First-principles data

A (11-20)-oriented surface of Pb3CdTe4 in R-3m, rhombohedral (6.7 Å slab) was studied in r²SCAN, where its surface energy equals 0.38 J/m^2. Within PET-MAD-S 1.6 (machine-learned potential), a (1 0 0)-oriented surface of BaPd2SnSb in P4/nmm, tetragonal (7.0 Å slab) is found to have a surface energy of 0.78 J/m^2. A (0 1 0)-oriented surface of ordered Hg0.6Zn0.4Te in Imm2, orthorhombic (11.2 Å slab) was studied in PBEsol, where its surface energy equals 0.19 J/m^2. A (1 1 0)-oriented surface of W3Mo4 in C2/m, monoclinic (12.9 Å slab) was studied in r²SCAN, where its surface energy equals 3.35 J/m^2. Within PET-OMat-S (machine-learned potential), a (0 0 1)-oriented surface of NiSbS (nickel antimony sulfide) in P2_13, cubic (11.7 Å slab) is found to have a surface energy of 0.40 J/m^2. Within r²SCAN, a (1 1 0)-oriented surface of Ti2NbRh3 in P4/mmm, tetragonal (8.2 Å slab) is found to have a surface energy of 2.11 J/m^2. A (1 1 0)-oriented surface of Pd2Au2Al in I4/mmm, tetragonal (8.2 Å slab) was studied in HSE06 (remark: doubtful: it includes the strain energy of another functional's geometry), where its surface energy equals 1.18 J/m^2. The (001) surface of NiGe4 in P4/nbm (10.4 Å film) was studied in HSE06 (remark: doubtful: it includes the strain energy of another functional's geometry), where its surface energy equals 0.50 J/m^2. A (11-20)-oriented surface of MgHf2C in R3m, rhombohedral (4.9 Å slab) was studied in HSE06 (remark: doubtful: it includes the strain energy of another functional's geometry), where its surface energy equals 2.16 J/m^2. The (110) surface of RuPtP in F-43m (3.9 Å film) was studied in PET-MAD-S 1.6 (machine-learned potential), where its surface energy equals 1.88 J/m^2. A (0 1 0)-oriented surface of Y2RhSi2 in C2/m, monoclinic (6.3 Å slab) was studied in PET-MAD-S 1.6 (machine-learned potential), where its surface energy equals 1.78 J/m^2. A (1 0 1)-oriented surface of TaWSi4 in P4/mmm, tetragonal (12.0 Å slab) was studied in r²SCAN, where its surface energy equals 2.25 J/m^2. Within PET-OMAD-S (machine-learned potential), the (11-20) surface of ZrNb2WN4 in P3m1 (5.9 Å film) is found to have a surface energy of 2.22 J/m^2. A (10-10)-oriented surface of Sn3BiTe4 in R-3m, rhombohedral (4.0 Å slab) was studied in LDA (remark: doubtful: it includes the strain energy of another functional's geometry), where its surface energy equals 0.42 J/m^2. A (1 0 0)-oriented surface of YGeS in I4/mmm, tetragonal (3.7 Å slab) was studied in vdW-DF3-opt2 (remark: doubtful: it includes the strain energy of another functional's geometry), where its surface energy equals 1.00 J/m^2. Within OFR2, a (0 1 0)-oriented surface of Mg2CuNiGe2 in Ibam, orthorhombic (12.3 Å slab) (remark: doubtful: it includes the strain energy of another functional's geometry) is found to have a surface energy of 0.94 J/m^2.